{"formula": "Cd3Sn", "sg": "Pm-3m", "xc": "GGA-PBEsol", "ΔEf [eV per atom]": 0.04}
{"formula": "intermetallic Al₃Ru₂", "sg": "P3̄m1", "xc": "GGA-PBEsol", "minimum optical phonon frequency ω_min at the Γ point (imaginary modes negative) [1/cm]": 152.7}